Simulation summary

Mg3HgSe4 [P-43m] by DFT-r2SCAN → energy of formation -1.16 eV per atom
åkermanite-type Sr2CuSi2O7, substitutional nitrogen on the oxygen site (NO) (site 1 of 3), 3.57% N by TASK → net spin moment of the cell 4.984 μB, largest spin moment on one atom 0.719 μB
Al6As5Sb [R3], neutral Sb interstitial, 48-atom cell by optB86b-vdW (remark: doubtful: the moment doesn't fit the electron count, so bands are partly filled on this k-mesh) → net spin moment of the cell 0.794 μB, largest spin moment on one atom 0.125 μB
orthorhombic Sn2Ge5Si [Pmm2], neutral silicon on the germanium site (SiGe) (site 3 of 5), 32-atom cell, from the pure elements by LAK (remark: doubtful: it includes the strain energy of another functional's geometry) → defect formation energy 0.09 eV
hexagonal Ti4AuN3 [P63/mmc] by DFT-PBEsol → bulk modulus 235 GPa
trigonal Sc6Sn2O [P-3m1] by DFT-r2SCAN → energy of formation -1.16 eV per atom
monoclinic Sr2H3B5O11 [C2] by DFT-HSE06 → lattice constant a 10.25 Å, lattice constant b 8.005 Å, lattice constant c 6.393 Å
Y2Ni2O5 [P42/m] by DFT-r2SCAN → elastic constant C44 50.02 GPa, Poisson's ratio (Hill average) 0.317, longitudinal speed of sound in a polycrystal 6.670 km/s, transverse speed of sound in a polycrystal 3.455 km/s, elastic Debye temperature 511.9 K
(1 1 0) tetragonal TiAuAl surface [I4mm], 4.1 Å film by rVV10+SOC → density of states within about 0.2 eV of the Fermi level 1.434 states/eV per atom
orthorhombic LuSBr [Pmmn] by r2SCAN+D3(BJ) → lattice constant a 3.930 Å, lattice constant b 5.257 Å, lattice constant c 8.039 Å
orthorhombic Ga5Al3AsSb7 [Pmm2], substitutional cadmium on the aluminum site (CdAl) (site 2 of 3), 1 in 6 by DFT-r2SCAN → lattice constant a 4.325 Å, lattice constant b 8.699 Å, lattice constant c 12.11 Å, mean distance from the doped site to its 4 nearest neighbours 2.741 Å, change in volume per atom 0.763 %
rhombohedral SrAgIn2 [R-3m] by DFT-r2SCAN → energy of formation -0.38 eV per atom
Ba2SnGe [Amm2], (010) surface, 10.3 Å film by DFT-r2SCAN → work function 2.78 eV
(1 0 0) tetragonal Ir3Ni surface [I4/mmm], 5.6 Å film by DFT-r2SCAN → density of states within about 0.2 eV of the Fermi level 1.397 states/eV per atom
Ni3Cu7 [C2/m], (110) surface, 10.2 Å film by BEEF-vdW → work function 4.82 eV
monoclinic Bi2In2Sb2Te9 [C2/m] by HSE06+D3(BJ) → theoretical smallest direct gap 0.622 eV